DFT results

We ran DFT (r2SCAN) on In₂PtMg₃La₃ in No. 189 and found that its elastic constant (C11) is 77.2 GPa, its elastic constant (C12) is 32.0 GPa, its elastic constant (C13) is 47.6 GPa, its elastic constant (C33) is 73.5 GPa and its elastic constant (C44) is 35.8 GPa.
We ran DFT (r2SCAN) on Ca₂TeO₅ in No. 15 and found that its elastic constant (C11) is 213 GPa, its elastic constant (C12) is 54.8 GPa, its elastic constant (C13) is 78.2 GPa, its elastic constant (C22) is 228 GPa, its elastic constant (C23) is 67.3 GPa and its elastic constant (C33) is 241 GPa.
We ran DFT (r2SCAN) on Ba2Co5P4 in C2/m and found that its elastic constant (C11) is 235 GPa, its elastic constant (C12) is 11.7 GPa, its elastic constant (C13) is 52.3 GPa, its elastic constant (C22) is 187 GPa, its elastic constant (C23) is 65.3 GPa and its elastic constant (C33) is 144 GPa.
We ran DFT (r2SCAN) on Ag₂AsS₂ in No. 7 and found that its elastic constant (C11) is 61.6 GPa, its elastic constant (C12) is 39.6 GPa, its elastic constant (C13) is 32.9 GPa, its elastic constant (C22) is 72.0 GPa, its elastic constant (C23) is 36.1 GPa and its elastic constant (C33) is 59.8 GPa.
We ran DFT (r2SCAN) on AuMg₃Ca in No. 11 (remark: elastically unstable) and found that its elastic constant (C46) is 6.3 GPa.
We ran DFT (r2SCAN) on GaNi₄Ca in No. 65 and found that its elastic constant (C44) is 52.9 GPa, its elastic constant (C55) is 89.4 GPa and its elastic constant (C66) is 54.3 GPa.
When TiCa₂GeO₆ in No. 123 is calculated with DFT (r2SCAN), the elastic constant (C11) is 373 GPa, the elastic constant (C12) is 120 GPa, the elastic constant (C13) is 116 GPa, the elastic constant (C33) is 358 GPa, the elastic constant (C44) is 125 GPa and the elastic constant (C66) is 123 GPa.
When Ga₂Rh₃Mg₃B in No. 189 is calculated with DFT (r2SCAN), the elastic constant (C11) is 213 GPa, the elastic constant (C12) is 104 GPa, the elastic constant (C13) is 94.8 GPa, the elastic constant (C33) is 162 GPa and the elastic constant (C44) is 72.6 GPa.
When CuLa₂Ge in No. 11 is calculated with DFT (r2SCAN), the elastic constant (C46) is -3.5 GPa.
We ran r2SCAN+U on MnSO₄ in No. 62 and found that its elastic constant (C11) is 154 GPa, its elastic constant (C12) is 56.8 GPa, its elastic constant (C13) is 59.1 GPa, its elastic constant (C22) is 99.7 GPa, its elastic constant (C23) is 37.9 GPa and its elastic constant (C33) is 94.8 GPa.
When AgAu6Al in P4/mmm is calculated with DFT (r2SCAN), the elastic constant (C11) is 169 GPa, the elastic constant (C12) is 124 GPa, the elastic constant (C13) is 141 GPa, the elastic constant (C33) is 159 GPa, the elastic constant (C44) is 26.1 GPa and the elastic constant (C66) is 12.5 GPa.
We ran DFT (r2SCAN) on RuBiSrO₆ in No. 163 and found that its elastic constant (C11) is 198 GPa, its elastic constant (C12) is 105 GPa, its elastic constant (C13) is 56.5 GPa, its elastic constant (C33) is 90.2 GPa, its elastic constant (C44) is 40.3 GPa and its elastic constant (C15) is 13.6 GPa.